First-principles data

Task: estimate the r²SCAN result for LaCo$_2$Ga$_9$ (P6/mmm, hexagonal).
Answer: absorption of a small sphere in water (400 to 700 nm) 9.8 μm²/μm³ and absorption of a small sphere in water (700 to 1350 nm) 2.5 μm²/μm³